Ba2MgIr2 (space group Immm) was studied in r2SCAN+rVV10 (remark: the magnetic order is undecided), where its highest magnetic moment on any atom equals 0.19 μ_B, its net magnetization equals 0.00 T, its spin polarization ratio at the Fermi energy (absolute value) equals 0.00 % and its min(E_non-FM) − EFM equals -1.2 meV per magnetic atom.
Within r2SCAN meta-GGA, AlFe₂Sc₆ (space group Immm) is found to have a D_calc of 3.70 g/cm^3, an E_compound − E_competing phases of 54 meV/atom, an atomisation energy per atom of 4.25 eV/atom and a N(EF) of 0.77 per eV per atom.
Ti₃C₂Sb (space group P3̄m1) was studied in r2SCAN meta-GGA, where its magnetization M equals 0.0 μB per atom.
TaNaN₂ (space group R3) was studied in HSE06 hybrid DFT, where its calculated electronic band gap equals 3.3 eV.
Within r2SCAN meta-GGA, Ti₃B₄O₆N₄ (space group P312) is found to have a V/N of 11 Å³/atom.
Mn3Fe3BP2 (space group P-62m) was studied in r2SCAN meta-GGA, where its shear modulus equals 119 GPa and its Young's modulus E equals 297 GPa.
Within r2SCAN meta-GGA, Pd7BiAs2 (space group I4/mmm) is found to have a V/N of 17 Å³/atom.
The (100) surface of ScTi2Ru4Bi (space group I4/mmm) was studied in DFT (PBEsol), where its E_surf equals 2.2 J m⁻².
Within r2SCAN+rVV10, BiCa₂I (space group I4₁/amd) is found to have a magnetization M of 0.0 μB per atom.
CuLu₃SiS₇ (space group P6₃) was studied in HSE06 hybrid DFT, where its calculated lowest direct bandgap equals 3.09 eV and its calculated electronic band gap Eg with SOC included equals 3.07 eV.
Within r2SCAN+rVV10, KNO₃ (potassium nitrate) (space group R3̄c) is found to have a magnetization M of 0.0 μB per atom.
PbTl₁₅Au₃₁NiSb₄P₂₈ (space group Pm) was studied in r2SCAN meta-GGA, where its V/N equals 22 Å³/atom.